Simulation summary

1. reaction N2H4* → 2 NH2* on Ru(0001) precovered with 1.9 (MeCp) per nm², periodic surface cell of 1.59 square nanometres: r2SCAN+rVV10//rev-vdW-DF2 (remark: the same calculation in rev-vdW-DF2 missed its lab check on clean surfaces' barriers; any barrier to entering the layer is left out) transition-state level on the energy profile, with the gas-phase reactant as zero -0.87 eV
2. decomposition of HCHO* to CH2* + O* over Mo(110) in the presence of coadsorbed cyclopentadienyl (Cp) at 2.3 nm⁻², periodic surface cell of 1.75 square nanometres: RPBE//rev-vdW-DF2 (remark: any barrier to entering the layer is left out) transition-state level on the energy profile, with the gas-phase reactant as zero -0.83 eV